First-principles data

When an N atom (in C16H41HfN4; bonded to 2 C and Hf; one of 3 alike) of reacted Hf(NEt2)4 (turned into C16H41HfN4 (with H from the slab, on O)) on OH- and H-passivated Si(100)-2×1 (one of each per dimer, OH lining one side of the row and H the other) (adsorbed at a surface density of 0.42 × 10¹⁴ per cm²) is calculated with r2SCAN+rVV10 (remark: the surface is metastable, as it has a lower form; other products may be lower), the shortest N–C bond is 1.46 Å, the largest bonded N–C distance is 1.47 Å, the length of the N–Hf bond is 2.03 Å and the height relative to the topmost heavy atom of the surface before adsorption is 2.8 Å.